Computed values

Rb10SrSn12 (I-43m)
functional: r²SCAN
Rb RMS displacement per axis at 298 K: 0.190 Å
Sr RMS displacement per axis at 298 K: 0.112 Å
Sn RMS displacement per axis at 298 K: 0.148 Å

LiCrBr4 (P2/m)
functional: r2SCAN+U+rVV10
Li RMS displacement per axis at 298 K: 0.164 Å
Cr RMS displacement per axis at 298 K: 0.103 Å
Br RMS displacement per axis at 298 K: 0.118 Å

CoRu7 (P-6m2)
functional: r²SCAN
Co RMS displacement per axis at 298 K: 0.060 Å
Ru RMS displacement per axis at 298 K: 0.051 Å

Ba1 Cu1 O3 Sr1 (C2/m)
functional: r²SCAN
Ba RMS displacement per axis at 298 K: 0.079 Å
Sr RMS displacement per axis at 298 K: 0.077 Å
Cu RMS displacement per axis at 298 K: 0.073 Å
O RMS displacement per axis at 298 K: 0.089 Å

erbium orthochromite (Pnma)
functional: r2SCAN+U
Er RMS displacement per axis at 298 K: 0.062 Å
Cr RMS displacement per axis at 298 K: 0.052 Å
O RMS displacement per axis at 298 K: 0.070 Å

double perovskite Ca₂InTaO₆
functional: r²SCAN
Ca RMS displacement per axis at 298 K: 0.084 Å
In RMS displacement per axis at 298 K: 0.060 Å
Ta RMS displacement per axis at 298 K: 0.056 Å
O RMS displacement per axis at 298 K: 0.083 Å

K1 Se8 V5 (Cm)
functional: r²SCAN
K RMS displacement per axis at 298 K: 0.179 Å
V RMS displacement per axis at 298 K: 0.091 Å
Se RMS displacement per axis at 298 K: 0.088 Å

cupric tungstate (P-1)
functional: r²SCAN
Cu RMS displacement per axis at 298 K: 0.083 Å
W RMS displacement per axis at 298 K: 0.071 Å
O RMS displacement per axis at 298 K: 0.093 Å

sigma-nickel diphosphate
functional: r2SCAN+U
Ni RMS displacement per axis at 298 K: 0.074 Å
P RMS displacement per axis at 298 K: 0.061 Å
O RMS displacement per axis at 298 K: 0.089 Å

K1 La1 S4 Si1 (P2₁)
functional: r2SCAN+rVV10
K RMS displacement per axis at 298 K: 0.161 Å
La RMS displacement per axis at 298 K: 0.114 Å
Si RMS displacement per axis at 298 K: 0.107 Å
S RMS displacement per axis at 298 K: 0.125 Å

tristrontium diphosphide (Ia-3)
functional: r2SCAN+rVV10
Sr RMS displacement per axis at 298 K: 0.112 Å
P RMS displacement per axis at 298 K: 0.112 Å

potassium tetrathiomolybdate(VI) (Pnma)
functional: r2SCAN+rVV10
K RMS displacement per axis at 298 K: 0.175 Å
Mo RMS displacement per axis at 298 K: 0.123 Å
S RMS displacement per axis at 298 K: 0.173 Å

Ti1 W7 (Im-3m)
functional: r²SCAN
Ti RMS displacement per axis at 298 K: 0.054 Å
W RMS displacement per axis at 298 K: 0.047 Å

CsNdS2 (P63/mmc)
functional: r2SCAN+rVV10
Cs RMS displacement per axis at 298 K: 0.126 Å
Nd RMS displacement per axis at 298 K: 0.090 Å
S RMS displacement per axis at 298 K: 0.098 Å

F2 Fe2 O1 Se2 Sr2 (I4/mmm)
functional: r²SCAN
Sr RMS displacement per axis at 298 K: 0.093 Å
Fe RMS displacement per axis at 298 K: 0.099 Å
O RMS displacement per axis at 298 K: 0.110 Å
Se RMS displacement per axis at 298 K: 0.089 Å
F RMS displacement per axis at 298 K: 0.100 Å

Y(SeO4)F (C2/m)
functional: r²SCAN
Y RMS displacement per axis at 298 K: 0.085 Å
Se RMS displacement per axis at 298 K: 0.083 Å
O RMS displacement per axis at 298 K: 0.124 Å
F RMS displacement per axis at 298 K: 0.137 Å